Cs3Mg2HgBi3 in Pmmn; DFT-HSE06; calculated energy band gap 0.3 eV
Fr4Sn2S5 in Cm; DFT-HSE06; calculated energy band gap 3.0 eV
LiLaN2 in Amm2; DFT-HSE06; calculated energy band gap 0.0 eV
ZnBe2CrN4 in Pc; DFT-HSE06; calculated energy band gap 2.1 eV
RbScSe2 in P6_3/mmc; DFT-HSE06; calculated energy band gap 2.3 eV
NaYSe2 in C2/m; DFT-HSE06; calculated energy band gap 1.9 eV
Tl5Te2Br in I4/mcm; DFT-HSE06; calculated energy band gap 0.3 eV
LaTeI in R-3m; r2SCAN+D4; calculated energy band gap 2.4 eV
CsKSn2 in C2/c; DFT-r2SCAN; calculated energy band gap 1.0 eV
LiCoNi2N in P4/mmm; DFT-r2SCAN; calculated energy band gap 0.0 eV
Ba2TmNbO6 in Fm-3m; DFT-HSE06 (remark: 4f levels left out); calculated energy band gap 4.5 eV
RbUO3 in Pm-3m; DFT-PBE; calculated energy band gap 0.7 eV